Calculated properties

r2SCAN ΔSCF on r2SCAN+rVV10 geometries gives a Fe atom (in C5H5FeO3; bonded to 3 C, and to 2 O of the surface) of the adsorbed product of the step O-Fe(C5H5)* + O3 → O-Fe(C5H5O3)* (earlier: FeCp2 binds at O-H and loses Cp as CpH) on α-cristobalite SiO2(101) with 4.9 single silanols per nm² (coverage 0.61 per nm²) (remark: not checked against measurements; the product may have lower forms; about the mean of a spin-split line; less sure for a transition metal in a compound) an initial-state part of the Fe 2p3/2 shift (relative to Fe bonded to 10 C in gaseous FeCp2) of 1.03 eV.